According to DFT (PBEsol), the PdNi₂ (0 1 0) surface in Immm (8.8 Å thick layer) has a γ_surf of 2.3 J m⁻².